Relaxed structures from a DFT study of these cases:
- an O vacancy with added 2 H near the interface of SiO2 on Si(001) (model 3)
- an O vacancy near the interface of SiO2 on Si(001) (model 3)

They can include metastable forms and reference structures, such as a clean host or a free molecule. Learned potentials proposed many of the starting structures, and made any amorphous part.

A periodic cell (H8O68Si133, charge +4), relaxed in r2SCAN:
209
Lattice="10.8886 0 0 0 10.8886 0 0.5359 0.1607 30.0152" pbc="T T T"
O 2.761 8.234 0.118
O 8.205 2.834 0.204
Si 1.322 1.27 0.62
Si 3.894 9.345 0.629
Si 4.369 4.061 0.737
Si 1.633 7.162 0.653
Si 9.175 9.104 0.715
Si 7.181 1.633 0.818
Si 7.434 7.439 0.757
Si 9.279 3.862 0.921
Si 2.782 5.433 1.845
Si 5.548 8.253 1.922
Si 2.821 0.077 1.973
Si 0.057 2.667 2.025
Si 8.259 5.623 2.043
Si 0.069 8.248 2.018
Si 8.305 10.89 2.023
Si 5.648 2.79 2.168
Si 4.19 6.816 3.247
Si 1.439 4.125 3.296
Si 4.186 1.403 3.378
Si 9.6 1.362 3.435
Si 9.697 6.847 3.428
Si 1.436 9.636 3.355
Si 6.832 9.621 3.367
Si 6.943 4.225 3.457
Si 2.828 8.208 4.628
Si 2.806 2.787 4.69
Si 0.133 5.461 4.747
Si 5.508 5.544 4.74
Si 8.244 8.238 4.692
Si 0.108 0.059 4.775
Si 5.521 0.065 4.765
Si 8.278 2.792 4.756
Si 1.495 6.868 6.049
Si 1.458 1.44 6.093
Si 6.888 1.442 6.095
Si 9.646 4.125 6.112
Si 4.159 4.153 6.069
Si 6.893 6.893 6.084
Si 4.153 9.558 6.061
Si 9.597 9.585 6.082
Si 2.805 0.049 7.419
Si 8.252 0.073 7.444
Si 5.523 2.801 7.43
Si 2.825 5.52 7.442
Si 8.255 5.503 7.423
Si 5.526 8.239 7.444
Si 10.989 8.218 7.398
Si 10.99 2.776 7.476
Si 4.156 1.432 8.763
Si 9.606 1.423 8.825
Si 6.891 4.149 8.795
Si 1.464 4.155 8.8
Si 4.183 6.875 8.816
Si 9.637 6.861 8.762
Si 1.438 9.584 8.781
Si 6.876 9.612 8.797
Si 5.501 0.101 10.131
Si 2.821 2.788 10.145
Si 10.985 5.508 10.14
Si 8.261 8.219 10.095
Si 8.237 2.794 10.178
Si 5.542 5.502 10.163
Si 2.805 8.245 10.157
Si 10.979 10.942 10.155
Si 1.459 1.43 11.499
Si 6.814 1.459 11.524
Si 4.173 4.14 11.525
Si 9.628 4.162 11.513
Si 1.458 6.854 11.508
Si 6.939 6.859 11.481
Si 4.151 9.649 11.503
Si 9.589 9.572 11.472
Si 5.568 8.261 12.749
Si 10.989 2.787 12.847
Si 10.939 8.195 12.817
Si 8.168 10.917 12.78
Si 2.801 0.114 12.91
Si 2.833 5.504 12.886
Si 8.283 5.513 12.893
Si 5.485 2.82 12.961
Si 9.534 1.395 14.065
Si 4.272 6.929 14.126
Si 1.391 9.563 14.134
Si 6.871 9.554 14.194
Si 1.473 4.106 14.256
Si 6.911 4.194 14.283
Si 9.64 6.87 14.273
Si 4.118 1.468 14.369
Si 2.837 8.249 15.398
Si 10.818 10.878 15.399
Si 8.238 2.716 15.558
Si 11.042 5.531 15.625
Si 5.704 5.745 15.591
Si 8.291 8.267 15.598
Si 5.53 10.913 15.561
Si 2.931 3.011 15.779
O 0.858 1.08 16.207
Si 9.961 3.776 16.724
Si 4.139 4.662 16.836
Si 1.842 6.71 16.814
Si 4.053 9.614 16.823
Si 7.108 1.119 16.903
Si 9.368 9.861 16.907
Si 6.971 7.075 17.112
O 2.212 2.753 17.311
Si 0.71 2.144 17.409
O 2.978 5.688 17.388
O 8.241 10.943 17.449
H 3.178 10.497 17.652
H 8.982 4.504 18.019
O 1.301 7.573 18.089
O 6.362 1.789 18.201
O 4.889 4.043 18.16
Si 5.407 8.463 18.309
O 10.096 9.257 18.264
Si 8.462 5.935 18.639
O 11.195 1.338 18.749
O 9.858 6.689 18.784
Si 10.854 7.963 18.871
Si 5.485 2.843 19.021
O 4.711 7.327 19.277
O 5.828 9.68 19.363
O 4.329 2.156 19.904
O 6.481 3.518 20.125
O 8.02 5.593 20.202
Si 10.708 1.19 20.274
O 9.093 0.972 20.401
O 0.372 8.204 20.418
Si 6.782 4.851 20.904
Si 4.681 7.151 20.871
Si 5.566 9.945 20.944
O 11.13 2.554 21.017
O 0.512 10.793 21.005
O 5.619 5.864 21.277
O 3.165 6.875 21.32
Si 4.118 1.645 21.413
O 9.192 9.43 21.448
O 4.339 10.929 21.38
O 1.699 4.657 21.546
Si 10.819 9.343 21.46
O 6.881 10.695 21.514
Si 8.469 10.876 21.536
O 5.276 8.479 21.599
O 2.678 2.122 21.94
Si 1.39 3.123 21.989
Si 2.46 5.843 22.33
O 5.237 2.33 22.424
O 7.194 4.141 22.489
O 8.89 0.644 22.962
H 7.939 4.532 22.976
O 11.29 8.979 22.959
O 3.665 5.144 23.151
O 1.53 6.644 23.381
Si 6.175 3.029 23.486
O 0.836 3.26 23.501
H 0.771 2.483 24.058
Si 0.926 7.959 24.078
O 7.188 2.093 24.283
Si 8.328 0.926 24.428
O 5.464 4 24.541
Si 4.156 4.978 24.656
O 10.615 7.419 25.053
O 1.934 8.74 25.05
O 7.742 10.461 25.089
O 9.553 1.514 25.301
O 8.439 5.926 25.311
O 4.602 6.392 25.285
H 7.488 6.071 25.372
O 2.931 4.322 25.467
O 6.057 8.527 25.772
Si 9.394 7.063 25.976
H 3.185 10.656 26.12
O 0.88 2.67 26.157
Si 7.341 9.401 26.242
Si 4.955 7.51 26.404
Si 2.527 9.381 26.419
O 8.577 8.331 26.503
Si 10.342 2.031 26.593
Si 2.116 3.597 26.629
O 3.644 8.292 26.926
O 9.462 3.292 27.183
O 10.083 6.072 27.303
O 3.132 2.669 27.434
O 5.38 4.096 27.476
O 1.329 9.637 27.501
O 10.54 0.839 27.639
O 1.52 4.791 27.588
O 5.688 6.728 27.621
O 7.03 10.207 27.587
O 5.348 1.401 27.684
Si 9.187 4.652 27.921
Si 4.609 2.779 28.073
O 7.713 5.116 28.078
Si 6.097 5.319 28.268
Si 0.558 5.735 28.408
Si 6.12 0.253 28.544
Si 11.245 10.511 28.482
O 10.107 9.552 29.122
O 10.284 4.778 29.215
O 1.26 6.822 29.279
H 7.733 7.294 29.336
O 5.043 10.204 29.285
O 7.103 1.06 29.516
O 1.135 0.255 29.733
H 2.342 2.403 29.652
O 4.48 3.049 29.656
O 5.786 5.295 29.835

A periodic cell (H8O68Si133, charge +4), relaxed in r2SCAN:
209
Lattice="10.8886 0 0 0 10.8886 0 0.5359 0.1607 30.0152" pbc="T T T"
O 2.788 8.244 0.11
O 8.267 2.782 0.206
Si 1.649 7.159 0.604
Si 3.909 9.359 0.622
Si 1.319 1.301 0.676
Si 7.448 7.422 0.744
Si 9.162 9.119 0.7
Si 7.219 1.647 0.809
Si 9.365 3.875 0.773
Si 4.374 4.081 0.757
Si 2.781 5.447 1.85
Si 5.564 8.252 1.908
Si 2.835 0.081 1.977
Si 8.293 5.579 1.979
Si 0.076 8.242 1.972
Si 8.301 10.884 2.032
Si 10.916 2.683 2.052
Si 5.669 2.789 2.156
Si 4.201 6.818 3.239
Si 1.444 4.116 3.294
Si 1.438 9.622 3.333
Si 9.613 1.346 3.441
Si 4.207 1.404 3.371
Si 6.966 4.235 3.429
Si 9.698 6.832 3.38
Si 6.838 9.611 3.366
Si 2.831 8.202 4.616
Si 2.818 2.782 4.682
Si 8.281 2.785 4.74
Si 0.135 5.463 4.726
Si 5.523 5.534 4.722
Si 8.257 8.218 4.671
Si 0.112 0.034 4.769
Si 5.529 0.059 4.762
Si 1.497 6.859 6.036
Si 1.466 1.425 6.075
Si 6.897 1.437 6.086
Si 4.172 4.147 6.056
Si 9.65 4.12 6.093
Si 6.902 6.883 6.069
Si 4.154 9.552 6.05
Si 9.604 9.563 6.073
Si 2.809 0.04 7.412
Si 8.258 0.059 7.43
Si 5.529 2.792 7.423
Si 2.829 5.508 7.427
Si 8.259 5.492 7.412
Si 5.53 8.229 7.428
Si 10.992 8.2 7.393
Si 10.995 2.763 7.452
Si 4.163 1.42 8.754
Si 9.614 1.411 8.806
Si 1.469 4.136 8.78
Si 6.895 4.139 8.789
Si 9.639 6.844 8.757
Si 4.186 6.863 8.802
Si 1.441 9.569 8.771
Si 6.878 9.6 8.783
Si 5.505 0.087 10.124
Si 2.823 2.773 10.134
Si 10.987 5.48 10.125
Si 2.809 8.231 10.146
Si 8.256 8.204 10.084
Si 10.979 10.926 10.142
Si 8.245 2.78 10.164
Si 5.54 5.493 10.158
Si 1.464 1.409 11.485
Si 6.825 1.448 11.511
Si 4.173 4.12 11.52
Si 9.63 4.145 11.506
Si 1.46 6.826 11.486
Si 6.935 6.849 11.479
Si 4.153 9.633 11.494
Si 9.587 9.558 11.459
Si 10.992 2.762 12.836
Si 10.931 8.159 12.785
Si 5.564 8.252 12.752
Si 8.167 10.903 12.776
Si 2.799 0.091 12.906
Si 2.834 5.494 12.881
Si 8.278 5.494 12.884
Si 5.494 2.803 12.95
Si 9.558 1.36 14.066
Si 4.274 6.912 14.132
Si 1.385 9.509 14.098
Si 6.867 9.55 14.196
Si 1.484 4.063 14.25
Si 6.91 4.183 14.282
Si 9.627 6.857 14.261
Si 4.135 1.446 14.354
Si 2.825 8.226 15.399
Si 10.84 10.818 15.385
Si 8.233 2.695 15.552
Si 11.042 5.524 15.606
Si 5.715 5.745 15.602
Si 8.285 8.267 15.59
Si 5.527 10.901 15.585
Si 2.97 2.985 15.765
O 0.992 0.945 16.16
Si 10.079 3.656 16.544
Si 4.15 4.65 16.834
Si 1.839 6.678 16.814
Si 4.015 9.61 16.83
Si 7.117 1.105 16.929
Si 9.371 9.843 16.91
Si 6.968 7.097 17.122
Si 0.776 2.047 17.317
O 2.271 2.673 17.3
O 2.976 5.66 17.396
O 8.246 10.925 17.468
H 3.14 10.491 17.66
O 1.258 7.501 18.099
O 6.401 1.8 18.245
O 4.884 4.034 18.176
H 8.648 4.513 18.269
Si 5.388 8.457 18.283
O 10.072 9.209 18.272
O 11.158 1.26 18.64
Si 8.37 5.94 18.682
O 9.809 6.638 18.844
Si 10.811 7.903 18.878
Si 5.509 2.858 19.041
O 4.723 7.285 19.28
O 5.79 9.661 19.368
O 4.366 2.181 19.96
Si 10.752 1.169 20.189
O 6.486 3.582 20.15
O 7.817 5.844 20.287
O 9.142 0.983 20.408
O 0.365 8.174 20.419
O 0.389 2.556 20.832
Si 4.614 7.185 20.858
Si 5.582 9.947 20.946
O 0.569 10.787 20.937
Si 6.726 4.909 20.951
O 3.097 6.879 21.33
O 5.435 5.805 21.406
Si 10.872 9.353 21.44
O 4.381 10.945 21.428
Si 4.158 1.658 21.463
O 9.251 9.463 21.504
O 6.922 10.664 21.483
Si 8.507 10.898 21.547
O 5.238 8.476 21.604
O 1.701 4.612 21.735
O 2.738 2.147 22.042
Si 1.363 3.023 22.015
Si 2.366 5.905 22.37
O 5.28 2.368 22.463
O 7.181 4.212 22.528
H 4.555 5.387 22.534
O 0.524 8.998 22.919
O 8.859 0.713 22.963
H 7.895 4.652 23.021
O 3.764 5.289 23.177
O 0.529 2.909 23.377
Si 6.215 3.055 23.534
O 1.557 6.664 23.508
Si 0.934 8.039 24.13
H 0.898 2.702 24.242
Si 8.324 0.928 24.45
O 7.223 2.155 24.351
O 5.477 4.063 24.544
Si 4.181 4.995 24.803
O 10.553 7.53 25.013
O 7.665 10.458 25.016
O 1.927 8.801 25.111
O 2.87 4.251 25.314
O 9.53 1.43 25.376
O 4.489 6.424 25.405
O 8.632 5.763 25.686
O 5.981 8.569 25.786
O 0.884 2.682 26.051
Si 9.449 7.144 26.07
H 3.201 10.716 26.148
Si 7.282 9.437 26.218
Si 4.917 7.572 26.498
O 8.524 8.376 26.461
Si 2.513 9.467 26.484
Si 10.333 2.11 26.585
Si 2.071 3.641 26.6
O 9.507 3.47 26.989
O 3.607 8.363 27
Si 8.906 4.929 27.085
O 3.096 2.739 27.413
O 1.474 4.894 27.421
O 5.281 4.185 27.453
O 10.098 6.217 27.454
O 1.287 9.776 27.505
O 6.999 10.289 27.535
O 10.564 1.029 27.737
O 5.321 1.468 27.691
O 5.669 6.79 27.686
Si 4.568 2.839 28.081
O 7.674 5.05 28.054
Si 6.089 5.352 28.279
Si 6.102 0.307 28.541
Si 0.549 5.67 28.493
Si 11.211 10.625 28.529
O 10.056 9.649 29.104
O 1.366 6.82 29.211
H 7.724 7.3 29.32
O 5.038 10.231 29.266
O 10.604 4.657 29.388
O 7.101 1.079 29.514
H 2.338 2.404 29.675
O 4.452 3.095 29.656
O 1.115 0.274 29.806
O 5.795 5.302 29.845

A periodic cell (H8O68Si133, charge +4), relaxed in r2SCAN:
209
Lattice="10.8886 0 0 0 10.8886 0 0.5359 0.1607 30.0152" pbc="T T T"
O 2.789 8.242 0.114
O 8.271 2.778 0.215
Si 1.649 7.165 0.625
Si 3.916 9.353 0.628
Si 1.311 1.322 0.686
Si 9.157 9.116 0.714
Si 7.218 1.643 0.812
Si 9.347 3.89 0.784
Si 4.343 4.085 0.76
Si 7.436 7.431 0.759
Si 2.767 5.449 1.873
Si 5.558 8.256 1.931
Si 2.836 0.089 1.968
Si 8.279 5.588 1.994
Si 0.073 8.249 1.986
Si 8.3 10.888 2.041
Si 10.92 2.715 2.059
Si 5.665 2.801 2.147
Si 1.434 4.134 3.322
Si 4.196 6.82 3.256
Si 1.441 9.633 3.337
Si 4.204 1.415 3.368
Si 9.615 1.361 3.44
Si 6.956 4.237 3.437
Si 9.691 6.84 3.392
Si 6.836 9.62 3.38
Si 2.828 8.213 4.626
Si 2.817 2.789 4.69
Si 8.28 2.793 4.745
Si 0.125 5.478 4.748
Si 5.519 5.539 4.735
Si 8.254 8.228 4.683
Si 0.114 0.048 4.772
Si 5.525 0.073 4.767
Si 1.494 6.873 6.05
Si 1.466 1.434 6.085
Si 6.895 1.447 6.094
Si 9.643 4.128 6.107
Si 4.169 4.153 6.068
Si 6.9 6.891 6.079
Si 4.153 9.563 6.058
Si 9.605 9.576 6.079
Si 2.809 0.05 7.422
Si 8.258 0.069 7.437
Si 5.529 2.801 7.433
Si 2.827 5.518 7.436
Si 8.256 5.501 7.426
Si 5.53 8.239 7.436
Si 10.991 8.215 7.405
Si 10.994 2.773 7.461
Si 4.165 1.43 8.765
Si 9.613 1.42 8.815
Si 1.468 4.147 8.791
Si 6.893 4.148 8.8
Si 4.186 6.874 8.81
Si 9.639 6.856 8.767
Si 1.442 9.581 8.782
Si 6.879 9.61 8.792
Si 5.509 0.098 10.134
Si 2.824 2.784 10.144
Si 10.988 5.493 10.136
Si 8.257 8.215 10.097
Si 8.245 2.789 10.172
Si 5.541 5.504 10.167
Si 2.811 8.242 10.154
Si 10.98 10.938 10.152
Si 1.465 1.42 11.495
Si 6.83 1.457 11.523
Si 4.174 4.134 11.529
Si 9.63 4.155 11.513
Si 1.462 6.84 11.496
Si 6.936 6.858 11.489
Si 4.155 9.643 11.503
Si 9.59 9.569 11.472
Si 10.992 2.774 12.843
Si 10.935 8.172 12.799
Si 5.566 8.262 12.761
Si 8.174 10.915 12.792
Si 2.801 0.102 12.912
Si 2.835 5.507 12.891
Si 8.281 5.504 12.893
Si 5.499 2.817 12.956
Si 9.565 1.375 14.085
Si 4.273 6.926 14.143
Si 1.388 9.526 14.113
Si 6.875 9.554 14.206
Si 1.481 4.076 14.254
Si 6.913 4.194 14.293
Si 9.633 6.864 14.271
Si 4.139 1.458 14.354
Si 2.825 8.239 15.415
Si 10.842 10.83 15.408
Si 8.235 2.706 15.569
Si 11.042 5.528 15.621
Si 5.718 5.759 15.607
Si 8.291 8.265 15.603
Si 5.534 10.913 15.58
Si 2.974 3.002 15.757
O 0.981 0.944 16.213
Si 10.073 3.668 16.578
Si 4.153 4.661 16.832
Si 1.839 6.687 16.828
Si 4.025 9.63 16.83
Si 7.117 1.108 16.936
Si 9.373 9.843 16.922
Si 6.981 7.091 17.133
O 2.28 2.698 17.293
Si 0.79 2.068 17.352
O 2.98 5.67 17.399
O 8.249 10.928 17.471
H 3.161 10.509 17.672
O 1.255 7.497 18.121
O 6.386 1.788 18.242
O 4.883 4.026 18.154
H 8.664 4.526 18.299
Si 5.417 8.48 18.264
O 10.085 9.223 18.289
O 0.348 1.319 18.717
Si 8.354 5.943 18.737
O 9.792 6.658 18.868
Si 10.807 7.906 18.895
Si 5.533 2.88 19.045
O 4.732 7.313 19.256
O 5.83 9.675 19.353
O 4.397 2.228 19.987
O 6.553 3.618 20.076
Si 10.767 1.172 20.24
O 7.806 5.864 20.327
O 9.158 0.939 20.384
O 0.365 8.171 20.443
Si 4.613 7.239 20.828
Si 5.601 9.973 20.926
O 11.205 2.53 20.987
O 0.585 10.778 20.98
Si 6.83 4.828 21.053
O 3.113 6.944 21.331
O 5.425 5.804 21.366
O 4.388 10.953 21.39
Si 4.194 1.677 21.485
O 1.787 4.628 21.504
Si 10.87 9.353 21.451
O 6.936 10.673 21.491
O 5.271 8.497 21.586
O 9.257 9.456 21.553
Si 8.516 10.903 21.556
O 2.728 2.121 22.011
Si 1.43 3.097 21.989
H 4.859 5.457 22.163
Si 2.457 5.837 22.297
O 5.282 2.321 22.516
O 7.105 4.242 22.537
O 8.898 0.737 22.951
O 0.522 8.985 22.962
O 3.76 5.249 23.116
O 1.494 6.564 23.385
Si 6.274 3.157 23.473
O 0.805 3.346 23.453
Si 0.901 7.895 24.039
H 0.87 2.711 24.172
H 10.15 6.284 24.194
O 7.242 2.203 24.33
Si 8.325 1.004 24.421
O 5.449 4.025 24.569
Si 4.178 4.996 24.695
O 10.311 7.104 24.7
O 7.688 10.515 25.001
O 9.57 1.464 25.338
O 4.515 6.444 25.303
O 2.881 4.33 25.359
O 1.514 8.435 25.383
O 8.479 5.698 25.807
O 6.066 8.543 25.757
H 2.919 10.522 25.751
O 0.894 2.688 26.079
Si 9.327 7.046 26.119
Si 7.317 9.48 26.175
O 8.646 8.441 26.342
Si 4.957 7.546 26.412
Si 2.406 9.346 26.458
Si 10.352 2.094 26.584
Si 2.098 3.652 26.593
O 3.644 8.377 26.881
O 9.497 3.428 27.039
Si 8.865 4.859 27.193
O 3.119 2.738 27.405
O 10.101 6.217 27.415
O 5.343 4.144 27.481
O 1.471 4.875 27.456
O 7.036 10.268 27.529
O 5.685 6.763 27.622
O 1.368 9.787 27.61
O 10.562 0.978 27.708
O 5.318 1.43 27.708
Si 4.585 2.819 28.083
O 7.684 5.043 28.207
Si 6.073 5.35 28.3
Si 6.127 0.282 28.543
Si 0.562 5.666 28.51
Si 11.208 10.621 28.565
O 10.058 9.621 29.108
O 1.362 6.823 29.225
H 7.704 7.325 29.331
O 5.08 10.187 29.268
O 10.53 4.699 29.37
O 7.124 1.064 29.509
H 2.322 2.385 29.646
O 4.446 3.086 29.661
O 5.702 5.359 29.849
O 1.036 0.305 29.867

A periodic cell (H8O68Si133, charge +4), relaxed in r2SCAN:
209
Lattice="10.8886 0 0 0 10.8886 0 0.5359 0.1607 30.0152" pbc="T T T"
O 2.783 8.226 0.124
O 8.261 2.762 0.231
Si 1.644 7.149 0.63
Si 3.912 9.338 0.63
Si 1.306 1.315 0.693
Si 9.161 9.103 0.715
Si 7.211 1.623 0.822
Si 9.334 3.873 0.805
Si 4.347 4.064 0.761
Si 7.435 7.417 0.761
Si 2.764 5.429 1.871
Si 5.555 8.241 1.933
Si 2.832 0.077 1.97
Si 8.27 5.576 2.006
Si 0.071 8.235 1.994
Si 8.299 10.871 2.048
Si 10.908 2.694 2.072
Si 5.664 2.788 2.158
Si 1.429 4.118 3.322
Si 4.191 6.804 3.254
Si 1.438 9.623 3.339
Si 4.198 1.403 3.371
Si 6.951 4.226 3.447
Si 9.686 6.829 3.397
Si 6.831 9.605 3.382
Si 9.607 1.344 3.451
Si 2.826 8.201 4.624
Si 2.812 2.778 4.691
Si 0.122 5.465 4.748
Si 5.512 5.529 4.739
Si 8.25 8.216 4.688
Si 0.111 0.035 4.777
Si 5.521 0.061 4.768
Si 8.275 2.782 4.751
Si 1.489 6.864 6.048
Si 1.463 1.424 6.086
Si 6.889 1.438 6.095
Si 4.162 4.144 6.068
Si 9.64 4.119 6.108
Si 6.894 6.88 6.081
Si 4.149 9.553 6.057
Si 9.6 9.565 6.08
Si 2.807 0.041 7.422
Si 8.254 0.061 7.436
Si 5.525 2.795 7.432
Si 2.823 5.511 7.435
Si 8.252 5.492 7.426
Si 5.525 8.232 7.435
Si 10.988 8.206 7.403
Si 10.991 2.764 7.461
Si 4.163 1.423 8.762
Si 9.61 1.413 8.813
Si 1.464 4.14 8.787
Si 6.888 4.141 8.8
Si 4.181 6.867 8.807
Si 9.634 6.851 8.764
Si 1.438 9.573 8.779
Si 6.875 9.603 8.789
Si 5.509 0.093 10.131
Si 2.823 2.78 10.137
Si 10.984 5.488 10.128
Si 8.253 8.211 10.092
Si 10.977 10.931 10.148
Si 8.242 2.782 10.169
Si 5.537 5.503 10.164
Si 2.806 8.236 10.152
Si 1.464 1.416 11.486
Si 6.832 1.447 11.524
Si 4.172 4.13 11.521
Si 9.625 4.154 11.502
Si 1.456 6.833 11.491
Si 6.931 6.86 11.486
Si 4.153 9.641 11.495
Si 9.587 9.563 11.466
Si 10.989 2.775 12.826
Si 10.928 8.167 12.793
Si 5.565 8.269 12.758
Si 8.18 10.908 12.797
Si 2.8 0.098 12.903
Si 5.498 2.814 12.945
Si 2.833 5.505 12.883
Si 8.277 5.502 12.883
Si 9.577 1.379 14.079
Si 4.264 6.935 14.13
Si 1.385 9.522 14.098
Si 1.475 4.069 14.241
Si 6.869 9.558 14.213
Si 4.14 1.457 14.34
Si 6.914 4.191 14.278
Si 9.621 6.861 14.267
Si 2.824 8.25 15.41
Si 10.844 10.822 15.396
Si 8.24 2.711 15.556
Si 11.046 5.535 15.606
Si 5.704 5.752 15.578
Si 8.274 8.252 15.614
Si 5.538 10.936 15.584
Si 2.969 2.992 15.738
O 0.994 0.875 16.257
Si 10.122 3.633 16.508
Si 4.142 4.656 16.801
Si 1.843 6.69 16.818
Si 4.02 9.655 16.814
Si 7.128 1.128 16.945
Si 9.365 9.844 16.902
Si 6.912 7.1 17.13
Si 0.806 2.043 17.35
O 2.294 2.675 17.275
O 2.975 5.663 17.378
O 8.255 10.935 17.46
H 3.148 10.532 17.649
O 4.891 4.018 18.101
O 1.248 7.482 18.117
O 6.442 1.831 18.26
Si 5.356 8.51 18.298
O 10.103 9.245 18.263
H 8.671 4.478 18.35
Si 8.384 5.916 18.603
O 0.344 1.363 18.74
O 9.759 6.701 18.857
Si 10.815 7.934 18.88
Si 5.589 2.944 19.039
O 4.619 7.412 19.279
O 5.832 9.719 19.335
O 4.489 2.323 20.029
O 6.637 3.787 19.97
Si 10.748 1.206 20.262
O 9.138 0.968 20.385
O 8.006 5.798 20.431
O 11.216 8.182 20.438
H 8.354 6.569 20.903
Si 4.642 7.229 20.871
Si 5.572 10.008 20.914
O 11.172 2.554 21.023
O 0.55 10.792 20.985
Si 6.72 4.868 21.125
O 5.552 5.938 21.261
O 4.352 10.995 21.339
O 3.134 6.971 21.377
Si 10.831 9.368 21.448
Si 4.194 1.718 21.491
O 1.755 4.674 21.466
O 9.207 9.458 21.5
O 6.904 10.728 21.474
Si 8.484 10.925 21.545
O 5.278 8.547 21.581
O 2.715 2.162 21.962
Si 1.428 3.154 21.98
Si 2.495 5.829 22.305
O 7.085 4.206 22.542
O 5.266 2.294 22.57
O 8.889 0.713 22.954
O 0.442 8.993 22.964
O 3.672 5.157 23.159
O 1.478 6.587 23.353
Si 6.247 3.156 23.513
O 0.836 3.402 23.462
Si 0.927 7.919 24.02
H 0.912 2.76 24.174
O 7.242 2.197 24.343
H 10.377 6.192 24.344
Si 8.321 0.998 24.426
O 5.447 4.021 24.614
Si 4.158 4.988 24.683
O 10.385 7.076 24.763
O 7.692 10.508 25.016
O 9.576 1.459 25.329
O 4.505 6.444 25.286
O 1.589 8.513 25.315
O 2.911 4.32 25.448
O 8.498 5.682 25.808
O 6.08 8.523 25.763
H 2.983 10.574 25.828
O 0.901 2.674 26.09
Si 9.345 7.028 26.131
Si 7.326 9.461 26.181
O 8.663 8.425 26.337
Si 4.956 7.526 26.4
Si 2.442 9.367 26.458
Si 10.356 2.079 26.58
Si 2.106 3.623 26.637
O 3.658 8.374 26.887
O 9.5 3.41 27.051
Si 8.86 4.838 27.194
O 10.095 6.193 27.442
O 3.101 2.686 27.459
O 5.328 4.111 27.497
O 1.461 4.832 27.509
O 7.048 10.239 27.544
O 5.676 6.735 27.615
O 1.365 9.762 27.597
O 10.557 0.956 27.701
O 5.325 1.401 27.712
Si 4.583 2.783 28.099
O 7.672 5.018 28.201
Si 6.06 5.325 28.294
Si 6.132 0.255 28.547
Si 0.549 5.645 28.535
Si 11.217 10.606 28.554
O 10.07 9.61 29.117
O 1.347 6.811 29.242
H 7.702 7.304 29.336
O 5.081 10.164 29.273
O 10.519 4.688 29.405
O 7.121 1.037 29.524
H 2.322 2.413 29.687
O 4.467 3.044 29.682
O 1.057 0.303 29.846
O 5.697 5.34 29.849
